Simulation summary

Task: estimate the DFT (r2SCAN) result for monoclinic Mn$_5$Fe (C2/m).
Answer: atomic volume 13.4 Å3/atom

Task: estimate the r2SCAN+rVV10 result for monoclinic CuTaF$_8$ (P2/c).
Answer: atomic volume 12.4 Å3/atom

Q: What does DFT (r2SCAN) give for monoclinic CoPd$_5$Si$_2$ (P2$_1$/m)?
A: The heat of formation is -0.47 eV/atom.

Task: estimate the r2SCAN+rVV10 result for orthorhombic TiRu$_2$P$_3$ (Pmn2$_1$).
Answer: heat of formation -0.84 eV/atom